[r²SCAN] TaNbC2(10-12) (space group No. 194): E_surf = 2.39 J/m²
[RPBE] Ta2BSb(010) (space group No. 63), slab: large: energy of adsorption of OH (GGA-RPBE) = 0.66 eV
[r²SCAN] MgB2C2 (space group R-3c): compression modulus = 162 GPa
[HSE06] BeAl2SiP4 (space group No. 82): theoretical band gap = 1.97 eV
[r²SCAN] YIrSi (space group No. 62): density = 9.56 g/cm3, energy above the convex hull of competing phases = -23 meV/atom, E_coh = 6.45 eV atom⁻¹, electronic density of states at the Fermi level N(E_F) = 0.33 per eV per atom
[r²SCAN] WMo2C3 (space group No. 155): shear modulus μ = 269 GPa, Young's modulus E = 652 GPa
[r²SCAN] AgB3O5(011) (space group No. 33): E_surf = 0.66 J/m²
[r²SCAN] La3SbN (space group No. 194) (remark: the magnetic order is undecided): magnetic moment per atom = 0.11 Bohr magnetons per atom